{"compound": "single Cu adatom at a B-type step on Cu(111) with Ta in every other edge site", "method": "DFT (PBEsol)", "remark": "the same calculation in r2SCAN+rVV10 missed its lab check on metal adatoms; the adatom is metastable, as it's lower once it enters or rearranges the surface; the added element's arrangement is assumed", "adsorption energy at the step foot, relative to the free atom (negative = bound) [eV]": -3.997}